Relaxed structures from a DFT study of Be on Ga's site at the Sb core of the 30° Shockley partial in GaSb (F-43m)

They can include metastable forms and reference structures, such as a clean host or a free molecule. Learned potentials proposed many of the starting structures, and made any amorphous part.

The defect in the dipole's cell (BeGa287Sb288, charge +1), relaxed in r2SCAN:
576
Lattice="23.1983 -21.2788 1.0439 21.9976 21.2788 -0.9209 0 0 17.3492" pbc="T T T"
Sb 13.519 10.177 -0.391
Ga 16.043 11.05 -0.253
Ga 31.078 11.077 -0.317
Sb 18.602 6.633 -0.202
Sb 26.13 6.624 -0.169
Ga 21.112 7.508 -0.168
Ga 28.626 7.507 -0.225
Sb 21.087 10.166 -0.183
Sb 28.596 10.159 -0.233
Ga 23.594 11.046 -0.18
Sb 16.073 13.716 -0.223
Ga 18.595 14.593 -0.152
Ga 26.101 14.592 -0.178
Ga 18.664 3.977 -0.129
Ga 26.201 3.97 -0.107
Sb 23.6 13.705 -0.142
Sb 26.153 17.247 -0.101
Sb 18.666 17.253 -0.059
Ga 21.189 18.15 -0.037
Sb 14.003 -0.499 0.132
Ga 16.441 0.438 0.054
Ga 23.826 0.428 0.052
Ga 13.972 -3.169 0.296
Ga 29.069 -3.099 0.265
Sb 31.696 -7.505 0.434
Sb 11.53 -4.164 0.362
Sb 34.231 -3.881 0.434
Ga 11.609 -6.765 0.495
Ga 34.214 -6.568 0.535
Sb 9.087 -7.573 0.625
Ga 6.657 -3.152 0.709
Ga 36.777 -3.041 0.928
Sb 6.665 -0.467 0.91
Ga 4.235 0.474 1.036
Sb 44.604 -0.46 1.18
Ga 42.127 0.444 1.251
Sb 4.578 3.116 1.301
Sb 36.94 -0.396 1.414
Ga 7.137 3.977 1.366
Sb 7.188 6.642 1.477
Ga 37.321 4.056 1.624
Sb 37.359 6.694 1.663
Ga 9.722 7.496 1.69
Sb 12.359 3.035 1.826
Sb 34.837 3.216 1.829
Ga 32.365 7.568 1.799
Sb 32.343 10.206 1.822
Ga 12.259 11.093 1.751
Ga 14.861 3.969 1.945
Sb 14.811 6.631 1.859
Sb 29.889 6.635 1.934
Sb 17.312 10.174 1.929
Ga 27.343 11.04 1.943
Sb 10.364 -0.695 1.965
Ga 29.951 3.979 2.005
Sb 22.372 6.623 2.01
Ga 17.327 7.512 1.952
Ga 24.874 7.503 2.001
Sb 24.844 10.159 1.986
Ga 19.827 11.051 1.982
Sb 19.845 13.712 2.021
Sb 27.339 13.692 1.974
Ga 22.356 14.595 2.035
Sb 32.524 -0.439 2.131
Sb 19.937 3.088 2.064
Sb 27.464 3.087 2.065
Ga 22.439 3.967 2.076
Sb 22.419 17.254 2.125
Ga 24.931 18.147 2.091
Sb 25.131 -0.455 2.211
Ga 12.723 0.421 2.243
Ga 20.087 0.436 2.24
Ga 27.625 0.432 2.168
Ga 22.773 -17.269 2.345
Sb 17.599 -0.454 2.283
Sb 20.269 -18.168 2.384
Sb 22.841 -14.612 2.434
Ga 25.353 -13.728 2.442
Ga 22.833 -6.644 2.442
Sb 22.769 -3.988 2.37
Ga 17.732 -3.11 2.389
Ga 25.273 -3.11 2.375
Ga 17.853 -13.709 2.498
Sb 17.857 -11.058 2.524
Sb 25.375 -11.068 2.476
Ga 20.356 -10.178 2.476
Ga 27.891 -10.19 2.521
Sb 20.331 -7.523 2.458
Sb 27.882 -7.529 2.494
Ga 15.311 -6.66 2.537
Sb 15.248 -4.009 2.466
Sb 30.356 -3.982 2.478
Ga 32.866 -3.057 2.531
Ga 30.398 -6.642 2.576
Ga 10.359 -3.286 2.565
Sb 32.945 -11.101 2.685
Ga 12.848 -10.205 2.656
Sb 12.827 -7.563 2.679
Sb 35.48 -7.505 2.738
Ga 34.813 0.704 2.666
Ga 7.836 -6.707 2.81
Sb 7.851 -4.065 2.866
Ga 38.012 -6.659 2.979
Ga 8.123 0.437 2.97
Sb 38.07 -3.995 3.071
Ga 40.618 -3.13 3.16
Sb 3.064 -0.461 3.21
Ga 0.59 0.451 3.284
Sb 40.893 -0.474 3.403
Ga 38.424 0.393 3.514
Sb 8.438 3.056 3.524
Sb 38.543 3.084 3.738
Ga 36.115 7.565 3.849
Ga 11.002 3.877 3.918
Sb 10.997 6.569 3.891
Sb 13.519 10.177 3.948
Ga 33.632 4.17 3.988
Sb 33.593 6.777 3.98
Ga 13.515 7.496 4.002
Ga 31.097 11.058 4.017
Sb 18.596 6.627 4.137
Ga 28.636 7.517 4.108
Sb 28.6 10.169 4.102
Ga 16.04 11.057 4.086
Sb 16.063 13.725 4.12
Sb 16.147 3.085 4.158
Sb 31.212 3.09 4.158
Ga 18.66 3.968 4.213
Ga 26.204 3.968 4.228
Sb 26.141 6.625 4.166
Ga 21.107 7.505 4.171
Sb 21.087 10.165 4.153
Ga 23.594 11.048 4.158
Sb 23.609 13.708 4.193
Ga 18.586 14.594 4.192
Ga 26.115 14.593 4.159
Sb 26.169 17.254 4.239
Ga 31.281 0.408 4.31
Sb 23.711 3.085 4.254
Sb 18.649 17.255 4.292
Ga 21.17 18.149 4.305
Sb 21.388 -0.452 4.394
Sb 28.809 -0.457 4.391
Ga 16.281 0.437 4.424
Ga 23.876 0.432 4.372
Sb 24.008 -18.163 4.509
Ga 26.532 -17.265 4.519
Ga 21.502 -3.107 4.527
Sb 13.78 -0.483 4.532
Ga 19.026 -17.273 4.569
Sb 19.09 -14.615 4.65
Sb 26.604 -14.608 4.615
Ga 21.59 -13.726 4.609
Sb 21.605 -11.067 4.643
Ga 24.112 -10.186 4.64
Sb 24.093 -7.528 4.621
Ga 26.604 -6.653 4.648
Ga 19.076 -6.647 4.628
Sb 19.008 -3.992 4.556
Sb 26.545 -3.996 4.568
Ga 14.003 -3.134 4.641
Ga 29.053 -3.103 4.61
Ga 29.129 -13.73 4.678
Sb 29.163 -11.064 4.703
Ga 16.607 -10.182 4.703
Sb 16.582 -7.533 4.69
Sb 14.118 -11.08 4.792
Ga 31.688 -10.181 4.826
Sb 31.702 -7.504 4.769
Ga 11.552 -6.651 4.844
Sb 11.515 -3.984 4.841
Sb 34.251 -3.883 4.768
Ga 34.223 -6.569 4.868
Sb 9.074 -7.573 4.968
Ga 6.684 -3.149 5.085
Ga 36.821 -3.084 5.244
Sb 6.93 -0.481 5.198
Ga 34.9 0.698 5.182
Ga 4.432 0.447 5.33
Sb 44.519 -0.461 5.551
Ga 42.039 0.446 5.638
Sb 4.603 3.106 5.629
Sb 37.185 -0.467 5.698
Ga 7.147 3.974 5.687
Sb 7.197 6.64 5.802
Ga 37.347 4.063 5.919
Sb 37.367 6.701 5.997
Ga 9.729 7.496 6.021
Sb 34.878 3.197 6.079
Ga 12.259 11.095 6.089
Sb 12.32 3.02 6.186
Sb 14.798 6.615 6.202
Ga 32.357 7.576 6.183
Sb 32.341 10.212 6.183
Ga 14.844 3.946 6.292
Ga 29.942 3.984 6.305
Sb 22.375 6.624 6.345
Sb 29.882 6.639 6.274
Ga 17.318 7.502 6.29
Ga 24.877 7.501 6.333
Sb 17.308 10.166 6.264
Sb 24.842 10.157 6.323
Ga 19.825 11.043 6.318
Ga 27.342 11.033 6.284
Sb 27.331 13.684 6.321
Sb 32.748 -0.382 6.413
Sb 19.944 3.089 6.4
Sb 27.457 3.087 6.406
Ga 22.445 3.968 6.412
Sb 19.848 13.705 6.354
Ga 22.359 14.592 6.369
Ga 24.93 18.153 6.425
Ga 20.117 0.437 6.537
Sb 22.421 17.252 6.454
Sb 17.637 -0.458 6.557
Sb 25.095 -0.459 6.577
Ga 27.575 0.431 6.55
Sb 20.254 -18.167 6.727
Ga 22.763 -17.267 6.687
Sb 22.761 -3.99 6.714
Ga 17.751 -3.112 6.719
Ga 25.265 -3.112 6.716
Sb 22.836 -14.61 6.773
Ga 17.86 -13.705 6.831
Ga 25.347 -13.72 6.781
Sb 25.377 -11.061 6.813
Ga 20.356 -10.177 6.817
Sb 20.328 -7.522 6.803
Sb 27.892 -7.519 6.83
Ga 22.83 -6.645 6.784
Sb 15.27 -4.012 6.801
Sb 30.38 -3.96 6.809
Ga 12.569 0.412 6.759
Sb 17.858 -11.055 6.865
Ga 27.894 -10.182 6.86
Ga 15.32 -6.666 6.862
Ga 30.412 -6.626 6.909
Ga 32.895 -3.019 6.852
Sb 32.947 -11.102 7.02
Ga 12.853 -10.221 6.964
Sb 12.837 -7.582 6.96
Sb 35.475 -7.503 7.08
Ga 10.315 -3.268 7.136
Ga 7.827 -6.726 7.165
Ga 38.005 -6.654 7.33
Sb 7.822 -4.086 7.252
Sb 38.052 -3.989 7.439
Ga 40.595 -3.118 7.512
Sb 3.118 -0.454 7.475
Ga 7.946 0.472 7.491
Ga 0.641 0.454 7.562
Sb 10.295 -0.676 7.754
Sb 40.772 -0.454 7.8
Sb 8.399 3.085 7.883
Ga 38.283 0.481 7.95
Sb 38.515 3.14 8.088
Sb 10.987 6.578 8.233
Ga 36.112 7.571 8.187
Ga 10.981 3.891 8.273
Ga 33.647 4.009 8.301
Sb 33.628 6.666 8.307
Ga 13.51 7.498 8.341
Sb 13.518 10.177 8.284
Sb 28.595 10.157 8.444
Ga 16.043 11.049 8.422
Ga 31.079 11.07 8.36
Sb 16.166 3.083 8.495
Sb 31.179 3.119 8.485
Ga 18.668 3.979 8.547
Sb 18.603 6.635 8.474
Sb 26.13 6.624 8.507
Ga 21.113 7.509 8.507
Ga 28.626 7.505 8.451
Sb 21.087 10.166 8.492
Ga 23.593 11.045 8.496
Sb 16.073 13.716 8.452
Sb 23.598 13.704 8.534
Ga 18.596 14.592 8.523
Ga 26.1 14.587 8.504
Ga 31.408 0.475 8.556
Sb 23.707 3.083 8.595
Ga 26.201 3.969 8.568
Sb 26.131 17.244 8.584
Sb 18.668 17.253 8.617
Ga 21.192 18.15 8.641
Sb 21.335 -0.452 8.747
Sb 28.914 -0.447 8.689
Ga 16.455 0.443 8.734
Ga 23.826 0.428 8.726
Sb 24.018 -18.163 8.838
Ga 26.54 -17.267 8.846
Sb 14.012 -0.487 8.827
Ga 19.022 -17.269 8.914
Sb 26.609 -14.609 8.943
Ga 21.588 -13.725 8.95
Sb 18.993 -3.988 8.906
Sb 26.556 -3.987 8.901
Ga 21.49 -3.107 8.87
Ga 29.068 -3.099 8.939
Sb 19.085 -14.611 8.99
Ga 29.135 -13.739 9.01
Sb 21.609 -11.067 8.981
Sb 29.164 -11.07 9.038
Ga 16.595 -10.184 9.043
Ga 24.115 -10.183 8.979
Sb 16.565 -7.531 9.035
Sb 24.101 -7.525 8.957
Ga 19.06 -6.645 8.969
Ga 26.612 -6.647 8.983
Ga 14.033 -3.152 8.983
Sb 14.095 -11.058 9.14
Sb 31.696 -7.506 9.108
Sb 34.231 -3.881 9.108
Ga 31.687 -10.184 9.162
Ga 11.616 -6.823 9.181
Ga 34.214 -6.568 9.209
Sb 11.622 -4.211 9.198
Sb 9.082 -7.578 9.314
Ga 6.624 -3.137 9.445
Ga 36.777 -3.041 9.602
Sb 6.661 -0.457 9.603
Ga 4.226 0.476 9.718
Sb 44.605 -0.46 9.855
Ga 42.128 0.444 9.925
Sb 4.574 3.118 9.978
Ga 7.131 3.984 10.048
Sb 36.94 -0.397 10.088
Sb 7.186 6.646 10.153
Ga 37.322 4.055 10.298
Sb 37.359 6.693 10.338
Ga 9.722 7.496 10.367
Ga 12.258 11.093 10.426
Sb 12.358 3.038 10.506
Sb 34.837 3.216 10.503
Sb 14.81 6.631 10.535
Ga 32.365 7.57 10.475
Sb 32.343 10.208 10.502
Ga 14.863 3.969 10.623
Sb 29.89 6.636 10.61
Ga 17.327 7.513 10.627
Sb 17.312 10.174 10.605
Ga 27.344 11.041 10.621
Sb 10.368 -0.696 10.685
Sb 19.938 3.089 10.74
Sb 27.465 3.088 10.74
Ga 29.951 3.98 10.68
Sb 22.372 6.624 10.685
Ga 24.874 7.504 10.676
Sb 24.844 10.159 10.662
Ga 19.827 11.05 10.657
Sb 19.845 13.712 10.697
Sb 27.34 13.692 10.655
Ga 22.356 14.594 10.713
Sb 32.524 -0.439 10.805
Ga 27.625 0.432 10.843
Ga 22.44 3.968 10.751
Sb 22.419 17.254 10.807
Ga 24.931 18.147 10.788
Sb 25.131 -0.455 10.885
Ga 12.73 0.428 10.946
Ga 20.09 0.437 10.916
Ga 22.773 -17.269 11.02
Sb 22.77 -3.988 11.045
Ga 25.274 -3.11 11.049
Sb 17.602 -0.453 10.965
Sb 20.27 -18.169 11.059
Sb 22.841 -14.613 11.108
Ga 25.353 -13.728 11.117
Sb 20.331 -7.523 11.133
Ga 22.833 -6.644 11.117
Ga 17.735 -3.109 11.077
Ga 17.854 -13.709 11.173
Sb 17.857 -11.058 11.2
Sb 25.376 -11.069 11.15
Ga 20.356 -10.178 11.151
Ga 27.891 -10.191 11.196
Sb 27.882 -7.53 11.169
Ga 15.307 -6.659 11.213
Sb 15.25 -4.005 11.175
Sb 30.356 -3.982 11.152
Ga 32.866 -3.057 11.205
Ga 12.849 -10.203 11.343
Ga 30.398 -6.642 11.25
Ga 10.372 -3.283 11.349
Ga 34.814 0.703 11.341
Sb 32.945 -11.101 11.359
Sb 12.824 -7.561 11.387
Sb 35.48 -7.505 11.413
Ga 7.837 -6.707 11.506
Sb 7.855 -4.065 11.564
Ga 38.012 -6.659 11.653
Sb 38.07 -3.995 11.745
Ga 8.119 0.44 11.672
Ga 40.617 -3.131 11.835
Sb 3.061 -0.461 11.892
Ga 0.588 0.452 11.96
Sb 40.893 -0.475 12.077
Ga 38.424 0.392 12.188
Sb 8.437 3.06 12.201
Sb 38.544 3.083 12.412
Ga 36.115 7.562 12.525
Ga 11.002 3.876 12.603
Sb 10.996 6.569 12.567
Sb 13.518 10.176 12.623
Ga 33.632 4.17 12.663
Sb 33.593 6.777 12.656
Ga 13.514 7.495 12.678
Ga 31.098 11.071 12.695
Sb 16.145 3.083 12.835
Sb 31.212 3.09 12.833
Sb 18.596 6.627 12.813
Sb 26.142 6.627 12.841
Ga 21.107 7.506 12.846
Ga 28.637 7.522 12.784
Sb 21.088 10.165 12.828
Sb 28.603 10.174 12.78
Ga 23.595 11.049 12.834
Ga 16.039 11.056 12.761
Sb 16.062 13.725 12.794
Ga 26.116 14.597 12.842
Sb 23.712 3.086 12.93
Ga 18.658 3.968 12.888
Ga 26.205 3.97 12.904
Sb 23.61 13.709 12.87
Ga 18.585 14.593 12.867
Sb 26.191 17.255 12.925
Ga 23.878 0.433 13.047
Ga 31.281 0.408 12.985
Sb 18.646 17.254 12.967
Ga 21.166 18.148 12.984
Sb 21.391 -0.452 13.07
Sb 28.809 -0.457 13.066
Ga 16.276 0.434 13.103
Sb 24.008 -18.163 13.185
Ga 19.026 -17.273 13.243
Ga 26.531 -17.265 13.199
Sb 19.013 -3.993 13.238
Sb 26.545 -3.996 13.242
Ga 21.506 -3.107 13.204
Sb 13.78 -0.488 13.227
Sb 19.09 -14.615 13.324
Sb 26.604 -14.607 13.291
Ga 21.59 -13.726 13.284
Sb 21.605 -11.067 13.318
Ga 24.112 -10.186 13.315
Sb 24.093 -7.528 13.295
Ga 26.604 -6.653 13.322
Ga 19.074 -6.647 13.303
Ga 13.941 -3.15 13.331
Ga 29.054 -3.103 13.284
Ga 29.129 -13.731 13.357
Sb 29.163 -11.065 13.379
Ga 16.607 -10.179 13.378
Sb 16.58 -7.53 13.368
Sb 31.702 -7.504 13.444
Sb 34.25 -3.883 13.442
Sb 14.12 -11.083 13.473
Ga 31.688 -10.181 13.501
Ga 11.544 -6.582 13.534
Ga 34.223 -6.569 13.543
Sb 9.082 -7.562 13.66
Sb 11.445 -3.92 13.676
Ga 6.718 -3.165 13.815
Ga 36.82 -3.084 13.919
Sb 6.927 -0.487 13.889
Ga 34.9 0.697 13.855
Ga 4.435 0.447 14.01
Sb 44.517 -0.461 14.226
Ga 42.037 0.446 14.313
Sb 4.606 3.106 14.306
Sb 37.185 -0.467 14.372
Ga 7.153 3.968 14.372
Sb 7.199 6.636 14.48
Ga 37.348 4.06 14.593
Sb 37.368 6.697 14.672
Ga 9.728 7.496 14.697
Sb 34.878 3.196 14.753
Ga 12.258 11.095 14.764
Sb 12.312 2.999 14.862
Sb 14.794 6.608 14.877
Sb 29.883 6.64 14.948
Ga 32.358 7.579 14.858
Sb 17.307 10.164 14.938
Sb 32.342 10.214 14.858
Ga 14.832 3.937 14.966
Ga 29.942 3.985 14.98
Sb 22.377 6.627 15.02
Ga 17.314 7.499 14.964
Ga 24.879 7.507 15.008
Sb 24.849 10.164 14.998
Ga 19.824 11.042 14.993
Ga 27.349 11.049 14.959
Sb 19.847 13.704 15.029
Sb 27.35 13.701 14.997
Ga 22.358 14.592 15.043
Sb 32.748 -0.383 15.087
Sb 19.945 3.09 15.074
Sb 27.458 3.087 15.08
Ga 22.445 3.97 15.087
Sb 22.423 17.252 15.129
Ga 24.933 18.149 15.099
Sb 17.637 -0.458 15.232
Ga 20.116 0.438 15.212
Ga 27.576 0.432 15.225
Sb 25.096 -0.458 15.251
Sb 20.254 -18.167 15.402
Ga 22.762 -17.267 15.363
Sb 22.836 -14.61 15.448
Sb 22.765 -3.99 15.389
Ga 17.741 -3.114 15.393
Ga 25.268 -3.112 15.391
Ga 12.503 0.378 15.438
Ga 17.86 -13.705 15.505
Ga 25.347 -13.72 15.457
Sb 17.858 -11.055 15.539
Sb 25.377 -11.061 15.487
Ga 20.357 -10.177 15.492
Ga 27.894 -10.181 15.535
Sb 20.328 -7.523 15.477
Sb 27.892 -7.519 15.505
Ga 15.31 -6.659 15.536
Ga 22.83 -6.646 15.458
Sb 15.259 -4.006 15.476
Sb 30.38 -3.96 15.483
Ga 32.896 -3.019 15.527
Ga 12.851 -10.209 15.637
Sb 12.827 -7.572 15.633
Ga 30.412 -6.626 15.584
Sb 32.947 -11.102 15.695
Sb 35.475 -7.503 15.755
Ga 7.834 -6.658 15.842
Be 10.31 -3.251 15.824
Sb 7.996 -4.03 15.927
Ga 38.004 -6.654 16.005
Sb 38.05 -3.989 16.113
Sb 3.115 -0.456 16.149
Ga 40.592 -3.118 16.187
Ga 8.006 0.446 16.167
Ga 0.641 0.454 16.237
Sb 10.285 -0.837 16.379
Sb 40.771 -0.454 16.474
Ga 38.282 0.48 16.625
Sb 8.411 3.068 16.559
Sb 38.515 3.14 16.763
Ga 10.982 3.893 16.943
Sb 10.989 6.579 16.907
Ga 36.113 7.569 16.859
Ga 33.647 4.009 16.975
Sb 33.629 6.665 16.981
Ga 13.51 7.499 17.014
Ga 31.408 0.475 17.23
Sb 16.162 3.079 17.167
Sb 31.179 3.119 17.159
Sb 23.707 3.083 17.269
Sb 21.335 -0.452 17.421
Sb 28.914 -0.448 17.364
Sb 24.019 -18.163 17.513
Ga 26.541 -17.268 17.521
Ga 21.491 -3.107 17.543
Ga 19.022 -17.269 17.589
Sb 26.609 -14.61 17.618
Ga 21.587 -13.725 17.625
Sb 24.101 -7.525 17.632
Ga 19.059 -6.645 17.643
Sb 18.996 -3.989 17.575
Sb 26.557 -3.987 17.577
Sb 19.085 -14.611 17.665
Ga 29.136 -13.74 17.685
Sb 21.609 -11.067 17.656
Sb 29.164 -11.071 17.713
Ga 16.595 -10.183 17.716
Ga 24.115 -10.183 17.654
Sb 16.563 -7.531 17.704
Ga 26.612 -6.646 17.658
Sb 14.096 -11.061 17.807
Ga 31.687 -10.184 17.836
